DFT results

Crystal & System & Method & Density of states within about 0.2 eV of the Fermi level [states/eV per atom] & Drude plasma energy (mean over directions) [eV] & Drude plasma energy (in the basal plane) [eV] & Drude plasma energy (along c) [eV] & Resistivity times mean free path, ρλ (mean over directions) [10⁻¹⁶ Ω m²] & Resistivity times mean free path, ρλ (in the basal plane) [10⁻¹⁶ Ω m²] \\
\hline
hexagonal titanium diboride & (0001) in-plane biaxial strain of -1.5% & PBEsol & 0.124 & 3.856 & 3.965 & 3.630 & 21.87 & 20.03 \\